Computed values

According to MS2, beta-FeB (Pnma) (remark: doubtful: it includes the strain energy of another functional's geometry) has a formation energy from the elements of -0.26 eV atom⁻¹. Experimentally, FeB (Pnma) has a formation enthalpy of -71.13 kJ/mol (298 K).